{"formula": "amorphous InGaZnO4", "case": "Zn atom (neighbours O at 1.88, 1.94 and 1.97 Å; nearest metal Zn at 2.95 Å; 2.09 Å from the defect) at an O vacancy (charge +1; the missing O was bonded to 1 In, 1 Ga and 1 Zn; nearest metals In at 1.9 Å, Zn at 2.1 Å, Ga at 2.3 Å, In at 3.0 Å and In at 3.4 Å)", "xc": "DFT-r2SCAN", "remark": "not checked against measurements; a learned potential made the glass; it may ionize in a larger cell; the isotropic part lacks core polarization; this form is never the stable one in HSE06", "isotropic ⁶⁷Zn hyperfine coupling [MHz]": 101, "principal ⁶⁷Zn hyperfine value (smallest in size) [MHz]": 94.0, "principal ⁶⁷Zn hyperfine value (middle in size) [MHz]": 98.0, "principal ⁶⁷Zn hyperfine value (largest in size) [MHz]": 110}